First-principles data

Pd$_{3}$Cu, thin film exposing the (0001) face, roughly 9 Å in thickness, outermost Cu sites occupied by Zn
functional: SOGGA
vacuum work function: 5.02 eV

orthorhombic Li$_{4}$CuNCl$_{2}$(100) slab (Immm), film 9.0 angstroms in thickness
functional: WC
vacuum work function: 3.24 eV

hexagonal Nb$_{2}$RuCo$_{3}$(10-10) slab (P6$_{3}$/mmc), film 12.4 angstroms in thickness
functional: DFT-PBEsol
vacuum work function: 4.31 eV

trigonal Pt$_{3}$Pd$_{2}$Zn$_{4}$(10-10) slab (P-3m1), film 11.1 angstroms in thickness
functional: HISS
vacuum work function: 4.80 eV

ZrMo$_{4}$, thin film exposing the (100) face, roughly 7 Å in thickness, a {210} face of the cubic parent, outermost molybdenum substituted with niobium
functional: DFT-HSE06
vacuum work function: 4.21 eV

orthorhombic Ni$_{2}$B(001) slab (Pnma), film 12.5 angstroms in thickness
functional: DFT-HSE06
vacuum work function: 4.91 eV

tetragonal BaCu$_{2}$P$_{2}$(101) slab (I4/mmm), film 11.3 angstroms in thickness
functional: DFT-r2SCAN
vacuum work function: 4.56 eV

Sc3RhCu2, (10-10) film, about 8 Å thick ({211} on the underlying cubic axes), with Ni for the outermost Cu
functional: HISS+SOC
vacuum work function: 3.24 eV

LaIrSn3, (100) film, about 10 Å thick (on the ordered crystal's own axes), with Al for the outermost Sn
functional: DFT-PBEsol
vacuum work function: 3.95 eV

PdNi4Cu4 (I4/mmm), (110) surface, 10.7 Å film
functional: MS-B86bl
vacuum work function: 4.42 eV

tetragonal InSn$_{3}$(100) slab (I4/mmm), film 9.3 angstroms in thickness
functional: DFT-PBEsol
vacuum work function: 4.03 eV

orthorhombic IrB$_{2}$(100) slab (Pmmn), film 7.8 angstroms in thickness
functional: DFT-PBEsol
vacuum work function: 5.26 eV

TaMo (C2/m), (010) surface, 9.0 Å film
functional: HISS+SOC
vacuum work function: 4.78 eV

tetragonal Ag$_{3}$Cu$_{7}$(101) slab (P4/mmm), film 8.4 angstroms in thickness
functional: DFT-HSE06
vacuum work function: 4.15 eV

θ-TaN(11-20) slab (P-6m2), film 7.3 angstroms in thickness
functional: r2SCAN+rVV10
vacuum work function: 4.64 eV
lab value: TaN (phase not stated): work function 4.3 eV (film, approximate, gate metal)

orthorhombic Au$_{8}$Ag$_{3}$Al$_{2}$(010) slab (Cmmm), film 7.5 angstroms in thickness
functional: DFT-HSE06
remark: doubtful: the k-mesh, or the interpolation on it, may be too coarse
vacuum work function: 4.20 eV

Fe2Co3Ge (P-3m1), (10-10) surface, 10.3 Å film
functional: DFT-PBEsol
vacuum work function: 4.55 eV

triclinic ZrTiSi$_{4}$(010) slab (P-1), film 5.0 angstroms in thickness
functional: DFT-HSE06
vacuum work function: 4.14 eV

HfRh2Al5 (I4/mmm), (100) surface, 10.1 Å film
functional: DFT-r2SCAN
vacuum work function: 4.59 eV

monoclinic Au$_{2}$Ag$_{8}$Zn(001) slab (C2/m), film 12.3 angstroms in thickness
functional: r2SCAN+SOC
vacuum work function: 4.31 eV

trigonal Ru$_{5}$Co$_{3}$(11-20) slab (P3m1), film 6.6 angstroms in thickness
functional: DFT-HSE06
remark: doubtful
vacuum work function: 4.31 eV

HfTa2Nb2 (R-3m), (0001) surface, 9.5 Å film
functional: r2SCAN+SOC
vacuum work function: 4.01 eV

tetragonal Sc$_{2}$NbSi$_{2}$(101) slab (P4/mbm), film 13.0 angstroms in thickness
functional: optPBE-vdW
vacuum work function: 3.84 eV

hexagonal W$_{2}$Fe$_{3}$Si(10-10) slab (P6$_{3}$/mmc), film 12.2 angstroms in thickness
functional: DFT-PBEsol
vacuum work function: 4.83 eV